Computed values

When La on Zr's site next to W on Hf's site in HfZrO4 (Pc) (polar orthorhombic phase, Hf and Zr in alternate (001) planes, charge -2, spin 3/2, about C1 symmetry, nucleus: W with 6 O at 2.05 to 2.21 Å, part of the defect and with the most spin) is calculated with DD-PBE0 on HSE06 geometries (remark: transition-metal guests' couplings missed their lab check; the orbital term is left out, and may be large; the isotropic part lacks core polarization), the dipolar hyperfine constant T(¹⁸³W) (A∥ = A$_{iso}$ + 2T) is -3.05 MHz.